optB88-vdW//rev-vdW-DF2 predicts that CH3 adsorbed on the (211) face of iridium with an existing adlayer of 1.6 EtCp/nm² (1.82 nm² surface supercell) (remark: the same calculation in rev-vdW-DF2 missed its lab check on clean surfaces; the clean surface's cell may differ in width) has a ΔΔE_ads vs. clean surface (positive = weaker binding) of 0.09 eV. r2SCAN+rVV10//rev-vdW-DF2 gives the SiHCl3* → SiHCl2* + Cl* step on a CoSi(100) slab with Co/Si termination and 1.3 iPr-amd per nm² already adsorbed (1.56 nm² cell, iPr-amd: N,N'-diisopropylacetamidinate) (remark: not checked against measurements; the slab's lower magnetic state isn't used) a surface reaction energy ΔE, each adsorbate in its own cell of -1.94 eV.